DFT results

HSE06 gives an interstitial O atom next to a Ge atom occupying a Si lattice site in beta-Si$_3$N$_4$ (charge -1, spin 1/2, about C1 symmetry, nucleus: N with 2 Si at 1.71 to 1.78 Å and 1 Ge at 1.82 Å, 2.17 Å from the atom with the most spin) (remark: this charge is never the stable one) a ¹⁴N principal hyperfine coupling constant (smallest in magnitude) of -3.01 MHz, a ¹⁴N principal hyperfine coupling constant (middle by magnitude) of -3.22 MHz, a ¹⁴N hyperfine A-tensor eigenvalue with the largest absolute value of 32.8 MHz and a part of the ¹⁴N hyperfine constant a$_{iso}$ due to core-electron spin polarization of -12.0 MHz.